Simulation summary

When the (101) surface of PtAu4 (space group I4/m) (3.4 Å film) is calculated with hybrid DFT (HSE06) (remark: doubtful: it includes the strain energy of another functional's geometry), the surface energy is 1.2 J/m2.

We ran DFT (PBEsol) on rhombohedral CuGePSe(11-20) surface (space group R3m, rhombohedral) (17.3 Å slab) and found that its surface energy is 0.6 J/m2.